* (0001) facet of LaF3, ligand transfer F* + SiBr(CH3)3 → Br* + SiF(CH3)3, which hands Br to a top La atom (originally bonded to 9 F), A = 1.33 nm² per surface cell: HSE06-D3(BJ)//r2SCAN+rVV10 (remark: not checked against measurements) E(most strongly bound state found) − E(separated reactants) -1.60 eV, reaction energy from the most strongly bound state found to the separated products 0.87 eV
* Mo(acac)3 on the Si-covered Mo(110) surface (Si coverage 11.4 nm⁻²), 1.75 nm² cell, acac: acetylacetonate: optB88-vdW//rev-vdW-DF2 (remark: the same calculation in rev-vdW-DF2 missed its lab check on clean surfaces; it binds differently on the clean surface) change in E_ads with respect to the pristine surface (positive = less strongly bound) 4.72 eV
* amorphous mixed oxide of indium, gallium and zinc in the atomic proportions 5:1:6, O atom (bonded to 2 In and 1 Zn; 2.61 Å from the defect) at an O vacancy with one H 2.7 Å away (charge -1; as H on metal; the missing O was bonded to 1 In, 1 Ga and 1 Zn; the metals nearest to the vacant site are Ga at 1.6 Å, Zn at 1.7 Å, In at 2.3 Å, Zn at 3.2 Å and Zn at 3.7 Å): r2SCAN (remark: not checked against measurements; a learned potential made the glass; it may ionize in a larger cell; metals trap two of the electrons, and in HSE06 such forms are almost never as stable as charge +1; without the cell's charged background, about 0.2 eV higher per unit of positive charge; with the core hole its sign may differ) initial-state oxygen 1s core-electron binding energy minus its mean value in the film without defects -0.60 eV, initial-state contribution to the O 1s binding energy shift, referenced to the same atom with no defect present -0.40 eV
* α-cristobalite SiO2(101) with 4.9 single silanols per nm², reaction O-Cu(acac)* + HCOOH → O-Cu(O2CH)* + Hacac (co-reactant's ligand exchange; following O-H* + Cu(acac)2 → O-Cu(acac)* + Hacac; the grafted Cu is bonded to one O of the surface), 1.63 nm² cell: HSE06-D3(BJ)//r2SCAN+rVV10 (remark: not checked against measurements) energy of adsorption before reaction, with negative values for bound states -0.98 eV, ΔE_rxn from the separated reactants to the separated products 1.01 eV, energy of reaction from isolated reactants to isolated products, at the best site identified 0.56 eV, reaction energy ΔE, separated reactants → adsorbed products (before desorption) -0.07 eV, desorption energy of the gas-phase product 1.08 eV